First-principles data

| Crystal | Space group | System | Functional | Result |
|---|---|---|---|---|
| indium niobate | No. 63 | - | r²SCAN | D_calc 5.076 g/cm3; mean nearest-neighbour (NN) spacing 1.890 Å; cell length a 6.014 Å; length of lattice vector b 8.875 Å; c lattice constant 6.662 Å; average distance between Nb and its 4 nearest neighbours 1.855 Å |
| Y2TaNbO8 | No. 13 | superlattice with 2/2 periodicity | r²SCAN | D_calc 6.521 g/cm3; mean nearest-neighbour (NN) spacing 1.959 Å; cell length a 5.315 Å; length of lattice vector b 10.98 Å; c lattice constant 5.077 Å; interaxial angle β in the conventional cell 94.86 degrees |
| Ta4Nb2Mo3W3 | No. 166 | superlattice with 2/2 periodicity | r²SCAN | D_calc 13.85 g/cm3; mean nearest-neighbour (NN) spacing 2.784 Å; cell length a 5.269 Å; c lattice constant 52.33 Å; average distance between Mo and its 6 nearest neighbours 2.637 Å; average distance between W and its 6 nearest neighbours 2.648 Å |
| Pd6SeS | No. 38 | superlattice with 1/1 periodicity | r²SCAN | D_calc 9.561 g/cm3; mean nearest-neighbour (NN) spacing 2.359 Å; cell length a 6.343 Å; length of lattice vector b 7.542 Å; c lattice constant 5.443 Å; average distance between S and its 6 nearest neighbours 2.371 Å |
| HfTiAs | No. 35 | superlattice with 2/2 periodicity | r²SCAN | D_calc 9.500 g/cm3; mean nearest-neighbour (NN) spacing 2.678 Å; cell length a 5.388 Å; length of lattice vector b 14.58 Å; c lattice constant 5.364 Å; average distance between Ti and its 5 nearest neighbours 2.715 Å |
| ScInO3 | No. 161 | - | r²SCAN | D_calc 5.601 g/cm3; mean nearest-neighbour (NN) spacing 2.084 Å; cell length a 5.425 Å; c lattice constant 14.50 Å; average distance between Sc and its 3 nearest neighbours 2.072 Å |
| FeCo4ZnGa2 | No. 123 | - | GGA-PBEsol | D_calc 9.185 g/cm3; mean nearest-neighbour (NN) spacing 2.434 Å; cell length a 3.988 Å; c lattice constant 5.644 Å; average distance between Co and its 8 nearest neighbours 2.443 Å |
| PdPt2NiSiGe | No. 156 | superlattice with 2/2 periodicity | r²SCAN | D_calc 12.37 g/cm3; mean nearest-neighbour (NN) spacing 2.422 Å; cell length a 3.955 Å; c lattice constant 13.00 Å; average distance between Ge and its 7 nearest neighbours 2.468 Å; average distance between Si and its 7 nearest neighbours 2.421 Å |
| Ti2W4MnCo | No. 115 | superlattice with 1/1 periodicity | GGA-PBEsol | D_calc 13.70 g/cm3; mean nearest-neighbour (NN) spacing 2.618 Å; cell length a 4.341 Å; c lattice constant 6.078 Å; average distance between Mn and its 8 nearest neighbours 2.614 Å; average distance between Co and its 8 nearest neighbours 2.614 Å |
| TiNbPd4Al2 | No. 164 | superlattice with 2/2 periodicity | r²SCAN | D_calc 8.072 g/cm3; mean nearest-neighbour (NN) spacing 2.594 Å; cell length a 4.226 Å; c lattice constant 16.50 Å; average distance between Nb and its 8 nearest neighbours 2.787 Å; average distance between Ti and its 8 nearest neighbours 2.784 Å |
| AuIn2Sn2Sb | No. 13 | superlattice with 2/2 periodicity | r²SCAN | D_calc 7.845 g/cm3; mean nearest-neighbour (NN) spacing 2.924 Å; cell length a 9.661 Å; length of lattice vector b 9.081 Å; c lattice constant 7.868 Å; interaxial angle β in the conventional cell 105.5 degrees |
| CoPb2 | No. 140 | - | r²SCAN | D_calc 12.69 g/cm3; mean nearest-neighbour (NN) spacing 2.836 Å; cell length a 6.613 Å; c lattice constant 5.665 Å; average distance between Pb and its 15 nearest neighbours 3.284 Å |